HSE06 + spin-orbit coupling run on anti-Ruddlesden–Popper Ca4Bi2O finished: undoped electrical conductivity over relaxation time along the a axis at 600 K = 0.00078 ×10¹⁸ per Ω m s, undoped electrical conductivity over relaxation time along the a axis at 900 K = 0.024 ×10¹⁸ per Ω m s, intrinsic c-axis conductivity normalised by the relaxation time τ at 600 K = 0.00034 ×10¹⁸ per Ω m s, intrinsic c-axis conductivity normalised by the relaxation time τ at 900 K = 0.011 ×10¹⁸ per Ω m s
r2SCAN + spin-orbit coupling run on O3 Si1 Zn1 [#72], valence-band holes (remark: The holes are so heavy that they may hop rather than move in bands, which the calculation assumes) finished: thermopower at 600 K for a doping level of 1e+18 cm⁻³ = 867 μV K⁻¹, thermopower at 600 K for a doping level of 1e+19 cm⁻³ = 669 μV K⁻¹, thermopower at 600 K for a doping level of 1e+20 cm⁻³ = 471 μV K⁻¹, thermopower at 600 K for a doping level of 1e+21 cm⁻³ = 275 μV K⁻¹
DFT-r2SCAN run on B1 Be2 Cs1 F2 O3 [#155] (remark: signs depend on the cell's orientation) finished: d11 (SHG) = 0.50 pm/V
DFT-r2SCAN run on As1 Ca1 P1 [#5] finished: single-axis rms displacement u_rms (Ca, 298 K) = 0.106 Å, single-axis rms displacement u_rms (As, 298 K) = 0.094 Å, single-axis rms displacement u_rms (P, 298 K) = 0.096 Å